Calculated properties

Crystal & Symmetry & Method & Result \\
\hline
Ru4AuAl5 & P4/mmm & r2SCAN meta-GGA & Fermi-level DOS projected onto Ru 4d orbitals (per eV per Ru atom) 1.05; Fermi-level DOS projected onto Au 5d orbitals (per eV per Au atom) 0.066; Fermi-level DOS projected onto Al 3p orbitals (per eV per Al atom) 0.16 \\
NiCo$_5$Zr$_6$ & Immm, no. 71 & r2SCAN meta-GGA & Fermi-level DOS projected onto Zr 4d orbitals (per eV per Zr atom) 0.68; Fermi-level DOS projected onto Co 3d orbitals (per eV per Co atom) 0.26; Fermi-level DOS projected onto Ni 3d orbitals (per eV per Ni atom) 0.47 \\
Mn$_2$As & P4/nmm, no. 129 & r2SCAN meta-GGA & Fermi-level DOS projected onto Mn 3d orbitals (per eV per Mn atom) 0.47; Fermi-level DOS projected onto As 4s orbitals (per eV per As atom) 0.006; Fermi-level DOS projected onto As 4p orbitals (per eV per As atom) 0.17 \\
TiPd9In2 & P4/mmm & r2SCAN meta-GGA & Fermi-level DOS projected onto Ti 3d orbitals (per eV per Ti atom) 0.62; Fermi-level DOS projected onto Pd 4d orbitals (per eV per Pd atom) 0.49; Fermi-level DOS projected onto In 5s orbitals (per eV per In atom) 0.15; Fermi-level DOS projected onto In 5p orbitals (per eV per In atom) 0.16 \\
RhOsLaB$_2$ & F222, no. 22 & r2SCAN meta-GGA & Fermi-level DOS projected onto La 5d orbitals (per eV per La atom) 0.33; Fermi-level DOS projected onto La 4f orbitals (per eV per La atom) 0.050; Fermi-level DOS projected onto Os 5d orbitals (per eV per Os atom) 0.26; Fermi-level DOS projected onto Rh 4d orbitals (per eV per Rh atom) 0.22; Fermi-level DOS projected onto B 2p orbitals (per eV per B atom) 0.13 \\
Sn$_2$CuTi & P4/nmm, no. 129 & r2SCAN meta-GGA & Fermi-level DOS projected onto Ti 3d orbitals (per eV per Ti atom) 1.72; Fermi-level DOS projected onto Cu 3d orbitals (per eV per Cu atom) 0.13; Fermi-level DOS projected onto Sn 5s orbitals (per eV per Sn atom) 0.037; Fermi-level DOS projected onto Sn 5p orbitals (per eV per Sn atom) 0.26 \\
Pt$_2$Mg$_3$Sr & C2/m, no. 12 & r2SCAN meta-GGA & Fermi-level DOS projected onto Sr 4d orbitals (per eV per Sr atom) 0.47; Fermi-level DOS projected onto Pt 5d orbitals (per eV per Pt atom) 0.13 \\
Zr$_5$N$_6$ & C2/m, no. 12 & r2SCAN meta-GGA & Fermi-level DOS projected onto Zr 4d orbitals (per eV per Zr atom) 0.41; Fermi-level DOS projected onto N 2p orbitals (per eV per N atom) 0.10 \\
PtPdCuSe$_4$ & Imma, no. 74 & r2SCAN meta-GGA & Fermi-level DOS projected onto Cu 3d orbitals (per eV per Cu atom) 0.13; Fermi-level DOS projected onto Pd 4d orbitals (per eV per Pd atom) 0.73; Fermi-level DOS projected onto Pt 5d orbitals (per eV per Pt atom) 0.40; Fermi-level DOS projected onto Se 4p orbitals (per eV per Se atom) 0.40 \\
Al$_5$GaZn$_6$ & Cmmm, no. 65 & r2SCAN meta-GGA & Fermi-level DOS projected onto Zn 3d orbitals (per eV per Zn atom) 0.013; Fermi-level DOS projected onto Ga 4s orbitals (per eV per Ga atom) 0.096; Fermi-level DOS projected onto Ga 4p orbitals (per eV per Ga atom) 0.27; Fermi-level DOS projected onto Al 3p orbitals (per eV per Al atom) 0.28 \\
Au$_7$Rb$_3$ & Cmmm, no. 65 & r2SCAN meta-GGA & Fermi-level DOS projected onto Au 5d orbitals (per eV per Au atom) 0.056 \\
Pt$_3$RhV$_{12}$ & Pmmm, no. 47 & r2SCAN meta-GGA & Fermi-level DOS projected onto V 3d orbitals (per eV per V atom) 1.15; Fermi-level DOS projected onto Rh 4d orbitals (per eV per Rh atom) 0.51; Fermi-level DOS projected onto Pt 5d orbitals (per eV per Pt atom) 0.42 \\